Computed values

Cl2 adsorbed on fluorinated rutile TiO2(110), with 5.2 terminal F and 5.2 bridging F per nm², coverage 0.87 per nm², intact
functional: r2SCAN+rVV10
remark: the surface is metastable, as it has a lower form
minimum non-bonding separation of adsorbate Cl from surface Ti: 4.04 Å
largest change in d(Cl–Cl) from the free to the adsorbed molecule: 0.004 Å